{"formula": "4H-SiC", "case": "Cᵢ–Sc_Si, 4H polytype, charge -2, spin 1/2, on the quasi-cubic site of Si, about Cs symmetry, nucleus: Si with 5 C at 1.86 to 1.94 Å, 1.86 Å from the atom with the most spin", "xc": "HSE06", "remark": "the isotropic part lacks core polarization", "smallest-magnitude principal value of the ²⁹Si hyperfine tensor [MHz]": 32.1, "²⁹Si principal hyperfine coupling constant (intermediate in magnitude) [MHz]": 36.0, "²⁹Si A-tensor eigenvalue of greatest magnitude [MHz]": 38.0}
{"formula": "diamond cubic Si", "sg": "Fd-3m", "case": "Pt on Si's site next to Zn on Si's site, charge -1, spin 1/2, about Cs symmetry, nucleus: Si with 4 Si at 2.35 to 2.36 Å, 3.92 Å from the atom with the most spin, mean of 2 alike", "xc": "HSE06", "remark": "sensitive to the k-mesh; rough, as it's sensitive to the k-mesh; the isotropic part lacks core polarization", "smallest-magnitude principal value of the ²⁹Si hyperfine tensor [MHz]": -20.6, "²⁹Si principal hyperfine coupling constant (intermediate in magnitude) [MHz]": -21.6, "²⁹Si A-tensor eigenvalue of greatest magnitude [MHz]": -33.3}